Computed values

compound & symmetry & functional & average volume per atom [Å³/atom] \\
\hline
Rb2MgSiS4 & I-42m & HSE06 hybrid DFT & 25.9 \\
Ag2ZnSiS2Te2 & C2, #5 & r2SCAN meta-GGA & 24.8 \\